First-principles data

| formula | symmetry | functional | result |
|---|---|---|---|
| Hg₂Pt₂Ga | Immm | vdW-DF2 | DOS within ~0.2 eV of E_F 0.351 states/eV per atom |
| GeSi₆C₃ | R3m | r²SCAN+rVV10 | D_calc 3.253 g/cm^3; mean nearest-neighbour (NN) spacing 1.985 Å; a-axis lattice constant 3.112 Å; cell parameter along the c axis 50.61 Å; average distance from the Ge site to the atoms in its nearest-neighbour shell 2.149 Å |